SnBiSbS4, neutral bismuth-on-antimony antisite in a sheet, cell size N_atoms = 28 by PBEsol (remark: doubtful) -> ionization energy 5.80 eV
Ba2NbTiO6 (space group P4/mmm), neutral O vacancy (next to 1 Nb and 1 Ti), 30-atom cell, from the pure elements by optB88-vdW (remark: doubtful: it includes the strain energy of another functional's geometry) -> formation energy 6.90 eV